Simulation summary

r²SCAN+rVV10 run on Al1 Mg2 Rh2(100) slab in #127, thickness t = 6.3 Å finished: work function = 3.86 eV
SOGGA run on Co1 U1(110) slab in #199, thickness t = 13.2 Å finished: work function = 3.44 eV
PBEsol run on Hf1 Mo1 N1(100) slab in #129, thickness t = 9.5 Å finished: work function = 3.60 eV
r2SCAN run on Mn1 Te6 Ti2, nanosheet finished: work function = 4.97 eV
PBEsol run on Ni6 S2 Si1(100) slab in #107, thickness t = 6.9 Å finished: work function = 4.81 eV
r²SCAN+SOC run on Pd1 Si1 Ti1(10-10) slab in #189, thickness t = 9.2 Å finished: work function = 4.43 eV
PBEsol run on Al1 Co1 Cu2(11-20) slab in #160, thickness t = 6.5 Å finished: work function = 4.40 eV
PBEsol run on YScPd2Ga2 in P-3m1, (11-20) surface, 8.8 Å film finished: work function = 4.16 eV
r²SCAN+SOC run on Ca1 Ga2 Pt1(010) slab in #63, thickness t = 5.0 Å finished: work function = 2.90 eV
HSE06 run on Nb1 Ni2 Pt6(100) slab in #12, thickness t = 16.5 Å finished: work function = 5.11 eV
optB86b-vdW run on CaCoNiSi2 in I-4m2, (100) surface, 7.7 Å film (remark: doubtful: the cells may differ in a second way, such as a distortion that only some of them made, so their differences needn't come from the stated change) finished: work function = 4.26 eV
PBEsol run on Ag1 F5 K1(100) slab in #12, thickness t = 12.7 Å finished: work function = 8.63 eV
N12 run on Ag2Sn, (100) film, about 7 Å thick, with In for the outermost Sn (remark: doubtful) finished: work function = 3.68 eV
PBEsol run on SrLaAg2Ge2 in P-3m1, (11-20) surface, 4.5 Å film finished: work function = 3.27 eV
rev-vdW-DF2 run on Al1 Hf1, (110) thin film, ~12 Å thick, outermost Hf replaced by Zr finished: work function = 3.29 eV
r²SCAN+SOC run on Ge1 O1, As_O center in a sheet, doped with 6.25% arsenic finished: work function = 5.15 eV
HISS run on Y3CuAl3Si2 in P-62m, (10-10) surface, 11.9 Å film finished: work function = 2.94 eV
r2SCAN run on Ag1 Sc6 Te2(10-10) slab in #189, thickness t = 20.2 Å finished: work function = 3.54 eV
PBEsol run on Ir2 La1 Sb1 Sn1(100) slab in #129, thickness t = 4.4 Å finished: work function = 3.78 eV
HSE06 run on In2 N1 Ti2(10-11) slab in #166, thickness t = 5.4 Å finished: work function = 3.51 eV
PBEsol run on alpha-Sr2VO4(100) slab in #139, thickness t = 7.6 Å (remark: doubtful) finished: work function = 2.22 eV
r2SCAN run on Hf1 Mg3 Pd4(110) slab in #123, thickness t = 11.5 Å finished: work function = 4.13 eV
r2SCAN run on Pd1 Se1, (11-20) thin film, ~11 Å thick, outermost Se replaced by Te finished: work function = 4.87 eV
PBEsol run on Ag1 Mg1 Pt1 Zr1(110) slab in #216, thickness t = 9.3 Å finished: work function = 4.05 eV